With transition-state theory with Eckart tunneling on CCSD(T)//ωB97X-D3(BJ), we obtain for the gas-phase protolysis Sn(CH3)2(OH)2 + H2O → Sn(CH3)(OH)3 + CH4 (remark: the same calculation in ωB97M-V missed its lab check on rates; its basis overbinds saddles with such heavy atoms, so the barrier is probably too low) a log10 of the high-pressure-limit rate constant (cm³ molecule⁻¹ s⁻¹) at 100 °C of -32.1, a log10 of the high-pressure-limit rate constant (cm³ molecule⁻¹ s⁻¹) at 200 °C of -28.4, a log10 of the high-pressure-limit rate constant (cm³ molecule⁻¹ s⁻¹) at 300 °C of -25.9 and a log10 of the high-pressure-limit rate constant (cm³ molecule⁻¹ s⁻¹) at 400 °C of -24.1. Calculations on the gas-phase silylation reaction Ti(CH3)Cl3 + SiHCl3 → Ti(SiCl3)(CH3)Cl2 + HCl with transition-state theory with Eckart tunneling on PBE0-D3(BJ)//ωB97X-D3(BJ) (remark: not checked against measurements) yield a log10 of the high-pressure-limit rate constant (cm³ molecule⁻¹ s⁻¹) at 100 °C of -39.4, a log10 of the high-pressure-limit rate constant (cm³ molecule⁻¹ s⁻¹) at 200 °C of -34.3, a log10 of the high-pressure-limit rate constant (cm³ molecule⁻¹ s⁻¹) at 300 °C of -30.9 and a log10 of the high-pressure-limit rate constant (cm³ molecule⁻¹ s⁻¹) at 400 °C of -28.5. With transition-state theory with Eckart tunneling on ωB97M-V//ωB97X-D3(BJ), we obtain for the gas-phase protolysis Ru(C2H5)Cp(CO)2 + HBr → RuCpBr(CO)2 + C2H6 (remark: this method missed its lab check on rates) a log10 of the high-pressure-limit rate constant (cm³ molecule⁻¹ s⁻¹) at 100 °C of -22.5, a log10 of the high-pressure-limit rate constant (cm³ molecule⁻¹ s⁻¹) at 200 °C of -20.7, a log10 of the high-pressure-limit rate constant (cm³ molecule⁻¹ s⁻¹) at 300 °C of -19.5 and a log10 of the high-pressure-limit rate constant (cm³ molecule⁻¹ s⁻¹) at 400 °C of -18.6. Calculations on the protonolysis reaction RhF6 + CH3C(O)OH → Rh(CH3C(O)O)F5 + HF in the gas phase with transition-state theory with Eckart tunneling on ωB97M-V//ωB97X-D3(BJ) (remark: this method missed its lab check on rates; overstated, as the saddle lies below the reactants) yield a log10 of the high-pressure-limit rate constant (cm³ molecule⁻¹ s⁻¹) at 100 °C of -9.5, a log10 of the high-pressure-limit rate constant (cm³ molecule⁻¹ s⁻¹) at 200 °C of -9.6, a log10 of the high-pressure-limit rate constant (cm³ molecule⁻¹ s⁻¹) at 300 °C of -9.9 and a log10 of the high-pressure-limit rate constant (cm³ molecule⁻¹ s⁻¹) at 400 °C of -10.2. Calculations on the gas-phase protolysis AlH(CH3CH(CH3)O)(CH3) + H2 → AlH2(CH3CH(CH3)O) + CH4 with transition-state theory with Eckart tunneling on r2SCAN-D4//ωB97X-D3(BJ) (remark: the same calculation in ωB97M-V missed its lab check on rates) yield a log10 of the high-pressure-limit rate constant (cm³ molecule⁻¹ s⁻¹) at 100 °C of -27.2, a log10 of the high-pressure-limit rate constant (cm³ molecule⁻¹ s⁻¹) at 200 °C of -24.0, a log10 of the high-pressure-limit rate constant (cm³ molecule⁻¹ s⁻¹) at 300 °C of -21.9 and a log10 of the high-pressure-limit rate constant (cm³ molecule⁻¹ s⁻¹) at 400 °C of -20.4. With transition-state theory with Eckart tunneling on ωB97M-V//ωB97X-D3(BJ), we obtain for the reaction VCl4(g) + SiH3N(CH3)2(g) → V(N(CH3)2)Cl3(g) + SiH3Cl(g) (ligand exchange) (remark: not checked against measurements) a log10 of the high-pressure-limit rate constant (cm³ molecule⁻¹ s⁻¹) at 100 °C of -19.3, a log10 of the high-pressure-limit rate constant (cm³ molecule⁻¹ s⁻¹) at 200 °C of -18.5, a log10 of the high-pressure-limit rate constant (cm³ molecule⁻¹ s⁻¹) at 300 °C of -18.0 and a log10 of the high-pressure-limit rate constant (cm³ molecule⁻¹ s⁻¹) at 400 °C of -17.6. With transition-state theory with Eckart tunneling on r2SCAN-D4//ωB97X-D3(BJ), we obtain for the bimolecular gas-phase exchange SiCl(CH2CH3)2(CH3) + Zn(C2H5)2 → SiCl(CH2CH3)3 + Zn(C2H5)(CH3) (remark: not checked against measurements; a lower saddle may exist) a log10 of the high-pressure-limit rate constant (cm³ molecule⁻¹ s⁻¹) at 100 °C of -41.6, a log10 of the high-pressure-limit rate constant (cm³ molecule⁻¹ s⁻¹) at 200 °C of -36.5, a log10 of the high-pressure-limit rate constant (cm³ molecule⁻¹ s⁻¹) at 300 °C of -33.1 and a log10 of the high-pressure-limit rate constant (cm³ molecule⁻¹ s⁻¹) at 400 °C of -30.7. Calculations on the protonolysis reaction Ti(CH3)Cl3(g) + N2H4(g) → Ti(NH2NH)Cl3(g) + CH4(g) with transition-state theory with Eckart tunneling on r2SCAN-D4//ωB97X-D3(BJ) (remark: the same calculation in ωB97M-V missed its lab check on rates) yield a log10 of the high-pressure-limit rate constant (cm³ molecule⁻¹ s⁻¹) at 100 °C of -16.0, a log10 of the high-pressure-limit rate constant (cm³ molecule⁻¹ s⁻¹) at 200 °C of -15.8, a log10 of the high-pressure-limit rate constant (cm³ molecule⁻¹ s⁻¹) at 300 °C of -15.6 and a log10 of the high-pressure-limit rate constant (cm³ molecule⁻¹ s⁻¹) at 400 °C of -15.5. With transition-state theory with Eckart tunneling on ωB97M-V//ωB97X-D3(BJ), we obtain for the insertion reaction SiH(CH3)3 + SiCl2 → CH3Si(CH3)2SiHCl2 in the gas phase (remark: this method missed its lab check on rates; may be far slower at low pressure) a log10 of the high-pressure-limit rate constant (cm³ molecule⁻¹ s⁻¹) at 100 °C of -22.7, a log10 of the high-pressure-limit rate constant (cm³ molecule⁻¹ s⁻¹) at 200 °C of -21.0, a log10 of the high-pressure-limit rate constant (cm³ molecule⁻¹ s⁻¹) at 300 °C of -19.9 and a log10 of the high-pressure-limit rate constant (cm³ molecule⁻¹ s⁻¹) at 400 °C of -19.0. With transition-state theory with Eckart tunneling on r2SCAN-D4//ωB97X-D3(BJ), we obtain for the protonolysis reaction SnCl4(g) + HBr(g) → SnBrCl3(g) + HCl(g) (remark: the same calculation in ωB97M-V missed its lab check on rates) a log10 of the high-pressure-limit rate constant (cm³ molecule⁻¹ s⁻¹) at 100 °C of -19.8, a log10 of the high-pressure-limit rate constant (cm³ molecule⁻¹ s⁻¹) at 200 °C of -18.3, a log10 of the high-pressure-limit rate constant (cm³ molecule⁻¹ s⁻¹) at 300 °C of -17.3 and a log10 of the high-pressure-limit rate constant (cm³ molecule⁻¹ s⁻¹) at 400 °C of -16.5. Calculations on the abstraction reaction SiCl(CH3)3 + CH3 → Si(CH3)3 + CH3Cl in the gas phase with transition-state theory with Eckart tunneling on ωB97M-V//ωB97X-D3(BJ) yield a log10 of the high-pressure-limit rate constant (cm³ molecule⁻¹ s⁻¹) at 100 °C of -36.1, a log10 of the high-pressure-limit rate constant (cm³ molecule⁻¹ s⁻¹) at 200 °C of -31.1, a log10 of the high-pressure-limit rate constant (cm³ molecule⁻¹ s⁻¹) at 300 °C of -27.9 and a log10 of the high-pressure-limit rate constant (cm³ molecule⁻¹ s⁻¹) at 400 °C of -25.6. With transition-state theory with Eckart tunneling on ωB97M-V//ωB97X-D3(BJ), we obtain for the gas-phase protolysis MoF5 + HCOOH → Mo(HCOO)F4 + HF (remark: this method missed its lab check on rates; a lower saddle may exist; overstated, as the saddle lies below the reactants) a log10 of the high-pressure-limit rate constant (cm³ molecule⁻¹ s⁻¹) at 100 °C of -13.6, a log10 of the high-pressure-limit rate constant (cm³ molecule⁻¹ s⁻¹) at 200 °C of -13.8, a log10 of the high-pressure-limit rate constant (cm³ molecule⁻¹ s⁻¹) at 300 °C of -13.9 and a log10 of the high-pressure-limit rate constant (cm³ molecule⁻¹ s⁻¹) at 400 °C of -13.9. Calculations on the bimolecular gas-phase exchange SiH2F2 + BH3 → SiH3F + BH2F with transition-state theory with Eckart tunneling on ωB97M-V//ωB97X-D3(BJ) (remark: not checked against measurements) yield a log10 of the high-pressure-limit rate constant (cm³ molecule⁻¹ s⁻¹) at 100 °C of -20.2, a log10 of the high-pressure-limit rate constant (cm³ molecule⁻¹ s⁻¹) at 200 °C of -18.7, a log10 of the high-pressure-limit rate constant (cm³ molecule⁻¹ s⁻¹) at 300 °C of -17.7 and a log10 of the high-pressure-limit rate constant (cm³ molecule⁻¹ s⁻¹) at 400 °C of -17.0. With transition-state theory with Eckart tunneling on ωB97M-V//ωB97X-D3(BJ), we obtain for the gas-phase abstraction Ir(Me-amd)(CO)2 + O → Ir(CH3NC(CH2)NCH3)(CO)2 + OH (Me-amd: N,N'-dimethylacetamidinate) (remark: not checked against measurements; overstated, as the saddle lies below the reactants) a log10 of the high-pressure-limit rate constant (cm³ molecule⁻¹ s⁻¹) at 100 °C of -11.7, a log10 of the high-pressure-limit rate constant (cm³ molecule⁻¹ s⁻¹) at 200 °C of -12.1, a log10 of the high-pressure-limit rate constant (cm³ molecule⁻¹ s⁻¹) at 300 °C of -12.3 and a log10 of the high-pressure-limit rate constant (cm³ molecule⁻¹ s⁻¹) at 400 °C of -12.4. Calculations on the gas-phase protolysis In(CH3)(OH)2 + H2O → In(OH)3 + CH4 with transition-state theory with Eckart tunneling on ωB97M-V//ωB97X-D3(BJ) (remark: this method missed its lab check on rates) yield a log10 of the high-pressure-limit rate constant (cm³ molecule⁻¹ s⁻¹) at 100 °C of -24.2, a log10 of the high-pressure-limit rate constant (cm³ molecule⁻¹ s⁻¹) at 200 °C of -22.0, a log10 of the high-pressure-limit rate constant (cm³ molecule⁻¹ s⁻¹) at 300 °C of -20.5 and a log10 of the high-pressure-limit rate constant (cm³ molecule⁻¹ s⁻¹) at 400 °C of -19.4. Calculations on the gas-phase protolysis MoO2(acac)2 + HCl → MoO2(acac)Cl + Hacac (Hacac: acetylacetone (enol), acac: acetylacetonate) with transition-state theory with Eckart tunneling on ωB97M-V//ωB97X-D3(BJ) (remark: this method missed its lab check on rates) yield a log10 of the high-pressure-limit rate constant (cm³ molecule⁻¹ s⁻¹) at 100 °C of -18.8, a log10 of the high-pressure-limit rate constant (cm³ molecule⁻¹ s⁻¹) at 200 °C of -17.6, a log10 of the high-pressure-limit rate constant (cm³ molecule⁻¹ s⁻¹) at 300 °C of -16.8 and a log10 of the high-pressure-limit rate constant (cm³ molecule⁻¹ s⁻¹) at 400 °C of -16.2.